compound  space group  theory  stiffness constant D in the magnon dispersion E = Dq² [meV Å²]  micromagnetic exchange stiffness [pJ/m]
La2MgFe2  Cmmm  DFT (r2SCAN)  1210  16